{"formula": "Ga1 Sb1", "sg": "No. 216", "case": "perfect dislocation with an angle of 60° between Burgers vector and line direction, Burgers vector 1/2⟨110⟩, line along ⟨110⟩, glide plane (111), core structure: Ga core: glide set, with a 5/7 ring and a single period; Sb core: glide set, with a 5/7 ring and its core atoms paired along the line, dipole array with cores 21 Å apart", "xc": "DFT-r2SCAN", "remark": "not checked against measurements", "θ_min at the Ga core [degrees]": 92, "θ_max at the Ga core [degrees]": 143, "minimum relative change in atomic Voronoi volume at the Ga core, relative to bulk [%]": -6.8, "max. ΔV/V_bulk of the atomic Voronoi cells at the Ga core [%]": 13.6}
{"formula": "Te1 Zn1", "sg": "No. 216", "case": "vacancy Frank partial, 1/3⟨111⟩ partial dislocation, line along ⟨110⟩, fault in the (111) plane, core configuration of lowest energy found, periodic dipoles with 20 Å between cores", "xc": "DFT-r2SCAN", "remark": "not checked against measurements", "θ_min at the Te core [degrees]": 77, "θ_max at the Te core [degrees]": 137, "minimum relative change in atomic Voronoi volume at the Te core, relative to bulk [%]": -9.8, "max. ΔV/V_bulk of the atomic Voronoi cells at the Te core [%]": 20.2}
{"formula": "Ga1 P1", "sg": "No. 216", "case": "perfect dislocation with an angle of 60° between Burgers vector and line direction, Burgers vector 1/2⟨110⟩, line along ⟨110⟩, glide plane (111), core structure: glide set, with a 5/7 ring and a single period, dipole array with cores 19 Å apart", "xc": "DFT-r2SCAN", "remark": "not checked against measurements", "θ_min at the P core [degrees]": 85, "θ_max at the P core [degrees]": 137, "minimum relative change in atomic Voronoi volume at the P core, relative to bulk [%]": -7.8, "max. ΔV/V_bulk of the atomic Voronoi cells at the P core [%]": 10.9}
{"formula": "Al1 As1", "sg": "No. 216", "case": "perfect dislocation with an angle of 60° between Burgers vector and line direction, Burgers vector 1/2⟨110⟩, line along ⟨110⟩, glide plane (111), core structure: glide set, with a 5/7 ring and a single period, dipole array with cores 20 Å apart", "xc": "DFT-r2SCAN", "remark": "not checked against measurements", "θ_min at the Al core [degrees]": 92, "θ_max at the Al core [degrees]": 141, "minimum relative change in atomic Voronoi volume at the Al core, relative to bulk [%]": -6.5, "max. ΔV/V_bulk of the atomic Voronoi cells at the Al core [%]": 18.6}
{"formula": "InAs", "sg": "F-43m", "case": "Frank partial of vacancy type, Burgers vector 1/3⟨111⟩, line along ⟨110⟩, fault plane (111), lowest core structure found, dipole array with cores 16 Å apart", "xc": "DFT-r2SCAN", "remark": "not checked against measurements; the cell has little or no gap, so it may not be converged", "θ_min at the As core [degrees]": 69, "θ_max at the As core [degrees]": 147}
{"formula": "SiC", "sg": "F-43m", "case": "Frank partial of interstitial type, Burgers vector 1/3⟨111⟩, line along ⟨110⟩, fault plane (111), lowest core structure found, dipole array with cores 15 Å apart", "xc": "DFT-r2SCAN", "remark": "not checked against measurements; the cell has little or no gap, so it may not be converged", "θ_min at the C core [degrees]": 87, "θ_max at the C core [degrees]": 143}
{"formula": "Ge", "sg": "No. 227", "case": "vacancy Frank partial, Burgers vector 1/3⟨111⟩, line along ⟨110⟩, fault plane (111), core structure: 5/7 ring, with every atom fourfold, dipole array with cores 17 Å apart", "xc": "DFT-r2SCAN", "remark": "not checked against measurements; the cell has little or no gap, so it may not be converged", "minimum bond angle at the core [degrees]": 86, "upper limit of the bond-angle range at the core [degrees]": 134}
{"formula": "B1 P1", "sg": "No. 216", "case": "perfect dislocation with an angle of 60° between Burgers vector and line direction, Burgers vector 1/2⟨110⟩, line along ⟨110⟩, glide plane (111), core structure: glide set, with a 5/7 ring and a single period, dipole array with cores 16 Å apart", "xc": "DFT-r2SCAN", "remark": "not checked against measurements; the cell has little or no gap, so it may not be converged", "θ_min at the B core [degrees]": 97, "θ_max at the B core [degrees]": 140}
{"formula": "BN", "sg": "F-43m", "case": "Lomer edge dislocation, Burgers vector 1/2⟨110⟩, line along ⟨110⟩, glide plane (001), lowest core structure found, dipole array with cores 11 Å apart", "xc": "DFT-r2SCAN", "remark": "not checked against measurements; the crystal between the cell's cores is strongly sheared", "θ_min at the B core [degrees]": 101, "θ_max at the B core [degrees]": 132, "minimum relative change in atomic Voronoi volume at the B core, relative to bulk [%]": -12.7, "max. ΔV/V_bulk of the atomic Voronoi cells at the B core [%]": 36.6}